## BaAg6Sn6 (Immm)
r²SCAN results
number of 5p electrons per barium atom in filled states: 5.9
mean energy of the filled barium 5p states measured from the Fermi level: -13.91 eV
number of 4d electrons per silver atom in filled states: 9.8
mean energy of the filled silver 4d states measured from the Fermi level: -5.21 eV
number of 5s electrons per tin atom in filled states: 1.7
mean energy of the filled tin 5s states measured from the Fermi level: -7.12 eV

## Sr3Pd3Sb (Cmcm)
r²SCAN results
number of 4d electrons per palladium atom in filled states: 9.6
mean energy of the filled palladium 4d states measured from the Fermi level: -2.80 eV
number of 5s electrons per antimony atom in filled states: 1.7
mean energy of the filled antimony 5s states measured from the Fermi level: -9.61 eV
number of 5p electrons per antimony atom in filled states: 4.1
mean energy of the filled antimony 5p states measured from the Fermi level: -2.97 eV

## C13H15ClN4O3 (P1)
r²SCAN+rVV10 results
number of 2p electrons per nitrogen atom in filled states: 3.6
normalized first moment of the occupied N 2p projected density of states about the VBM: -4.22 eV
number of 3p electrons per chlorine atom in filled states: 5.0
normalized first moment of the occupied Cl 3p projected density of states about the VBM: -3.19 eV

## Cd3PI2Br (Pm)
r²SCAN+rVV10 results
number of 4d electrons per cadmium atom in filled states: 10
normalized first moment of the occupied Cd 4d projected density of states about the VBM: -8.09 eV
number of 3p electrons per phosphorus atom in filled states: 4.6
normalized first moment of the occupied P 3p projected density of states about the VBM: -1.48 eV
number of 5p electrons per iodine atom in filled states: 5.6
normalized first moment of the occupied I 5p projected density of states about the VBM: -2.14 eV

## MnPd4Te (C2/m)
r²SCAN results
number of 3d electrons per manganese atom in filled states: 5.4
mean energy of the filled manganese 3d states measured from the Fermi level: -3.38 eV
number of 4d electrons per palladium atom in filled states: 9.4
mean energy of the filled palladium 4d states measured from the Fermi level: -2.85 eV
number of 5s electrons per tellurium atom in filled states: 1.7
mean energy of the filled tellurium 5s states measured from the Fermi level: -12.69 eV

## CoNi5Ir6 (Immm)
r²SCAN results
number of 3d electrons per cobalt atom in filled states: 7.6
mean energy of the filled cobalt 3d states measured from the Fermi level: -3.42 eV
number of 3d electrons per nickel atom in filled states: 8.7
mean energy of the filled nickel 3d states measured from the Fermi level: -2.31 eV
number of 5d electrons per iridium atom in filled states: 8.0
mean energy of the filled iridium 5d states measured from the Fermi level: -3.60 eV

## Sr2NbVO6 (I4/m)
r²SCAN+U results
number of 4d electrons per niobium atom in filled states: 2.6
normalized first moment of the occupied Nb 4d projected density of states about the VBM: -5.43 eV
number of 3d electrons per vanadium atom in filled states: 3.1
normalized first moment of the occupied V 3d projected density of states about the VBM: -2.48 eV
number of 2p electrons per oxygen atom in filled states: 5.1
normalized first moment of the occupied O 2p projected density of states about the VBM: -3.96 eV

## LaPd5Ag2 (I4/mmm)
r²SCAN results
number of 5d electrons per lanthanum atom in filled states: 2.1
mean energy of the filled lanthanum 5d states measured from the Fermi level: -2.91 eV
number of 4f electrons per lanthanum atom in filled states: 0.3
mean energy of the filled lanthanum 4f states measured from the Fermi level: -2.20 eV
number of 4d electrons per palladium atom in filled states: 9.4
mean energy of the filled palladium 4d states measured from the Fermi level: -2.35 eV